{"compound": "lanthanum copper oxyselenide", "space_group": "P4/nmm", "method": "r²SCAN", "La-site V_zz [×10²¹ V/m²]": 7.69, "EFG asymmetry parameter η at the La site": 0.00, "magnitude of e²qQ/h at the La site [MHz]": 38.3, "maximum lanthanum nuclear quadrupole resonance (NQR) frequency [MHz]": 8.20, "Cu-site V_zz [×10²¹ V/m²]": 0.166, "EFG asymmetry parameter η at the Cu site": 0.00}
{"compound": "FeRhAs4", "space_group": "P2/m", "method": "r²SCAN", "Fe-site V_zz [×10²¹ V/m²]": 7.12, "EFG asymmetry parameter η at the Fe site": 0.94, "Rh-site V_zz [×10²¹ V/m²]": 8.85, "EFG asymmetry parameter η at the Rh site": 0.82}
{"compound": "Sc8CoNi2", "space_group": "C2/m", "method": "r²SCAN", "Co-site V_zz [×10²¹ V/m²]": -3.08, "EFG asymmetry parameter η at the Co site": 0.61, "magnitude of e²qQ/h at the Co site [MHz]": 31.2, "maximum cobalt nuclear quadrupole resonance (NQR) frequency [MHz]": 6.43, "Ni-site V_zz [×10²¹ V/m²]": -2.81, "EFG asymmetry parameter η at the Ni site": 0.73}
{"compound": "Cu2HfTeSe2", "space_group": "C2/m", "method": "r²SCAN", "Hf-site V_zz [×10²¹ V/m²]": -11.5, "EFG asymmetry parameter η at the Hf site": 0.65, "magnitude of e²qQ/h at the Hf site [MHz]": 936, "maximum hafnium nuclear quadrupole resonance (NQR) frequency [MHz]": 192, "Te-site V_zz [×10²¹ V/m²]": -11.1, "EFG asymmetry parameter η at the Te site": 0.43}